* BaAg₂SnS₄ (space group I222, No. 23), -3.6% uniaxial deformation along [010]: HSE06 (remark: without LO-TO splitting) highest Γ-point phonon frequency 359 cm^-1
* Mo₅RuAgAl (space group Pmm2, No. 25): PBEsol volume 15.0 Å^3/atom
* Cs₂TaSBr₅ (space group I4mm, No. 107): TASK (remark: doubtful) directionally averaged hole effective mass (harmonic mean) 1.785 mₑ
* ThCdNAs (space group R-3m), +0.75% uniaxial strain along [11-20]: SevenNet-0+D3(BJ) (machine-learned potential) frequency of the lowest Γ-point optical mode (negative values denote imaginary frequencies) 56.00 cm^-1
* Zn₄SSeTe₂ (space group P4̄2m, No. 111): HSE06 calculated band gap E_g 1.93 eV
* LiCu₃ (space group Pmm2, No. 25): WC density of states N(E) averaged over approximately E_F ± 0.2 eV 0.333 states/eV per atom
* Zr₃Ir₂In₃ (space group P6̄2m, No. 189): HISS calculated band gap E_g 0.00 eV
* MnRh₂Ga (space group Fm3̄m, No. 225), +0.75% uniaxial deformation along [001]: r2SCAN frequency of the lowest Γ-point optical mode (negative values denote imaginary frequencies) 184.5 cm^-1
* Hg₂Zn₄S₅Se (space group R3m, No. 160), (0001)-plane biaxial strain: +1%: Stillinger-Weber (force field) elastic strain energy 1.762 meV per atom, average in-plane stress (tensile positive) 1.297 GPa
* TaNbNi (space group Ima2, No. 46): vdW-DF3-opt2 density of states N(E) averaged over approximately E_F ± 0.2 eV 1.117 states/eV per atom
* Cs₂AgAlCl₆ (space group Fm3̄m, No. 225), in the unit cell of Cs₂KAlCl₆: r2SCAN+D3(BJ) (remark: without LO-TO splitting) highest Γ-point phonon frequency 277 cm^-1
* Cs₂TaOBrCl₄ (space group I4mm, No. 107): LDA mean clamped-ion dielectric constant 2.963, zero-frequency electronic refractive index (directional average) 1.721, extraordinary minus ordinary refractive index -0.045